DFT results

When an O atom (bonded to 1 Ga and 2 Zn; 3.32 Å from the defect) at interstitial H (charge +1; as a hydroxyl; nearest metals Zn at 2.3 Å, Ga at 2.5 Å, In at 2.6 Å, Zn at 2.8 Å and In at 2.9 Å) in low-density non-crystalline InGaZnO$_4$ (mass density 5.53 g/cm³) is calculated with LAK on r²SCAN geometries (remark: such values missed their lab check; a learned potential made the glass), the NQCC C_Q for ¹⁷O is 4.47 MHz.